Calculated properties

We ran transition-state theory on HSE06-D3(BJ)//r²SCAN+rVV10 on the reaction O-H* + Ru(EtCp)(dmpd) → O-Ru(EtCp)* + Hdmpd (Ru(EtCp)(dmpd) = (2,4-dimethylpentadienyl)(ethylcyclopentadienyl)ruthenium) at a full inhibitor layer of bis(dimethylamino)dimethylsilane (bound by SiMe2(NMe2)2 + H* → SiC4H12N* + C2H7N; 2.1 per nm²), less one molecule per cell, on amorphous SiO2 surface with an OH density of 4.1 nm⁻² (A = 1.45 nm², P = 10 Pa) (remark: not checked against measurements; one patch of a glass that a learned potential made; the reference layer relaxed to a lower form; the slab has a lower form; with estimated vibrations) and found that its kB T² d ln k_des/dT for the gaseous product at 250 °C is 0.79 eV and its log10 k_des (k_des in s⁻¹) for the gaseous product at 250 °C is 12.0.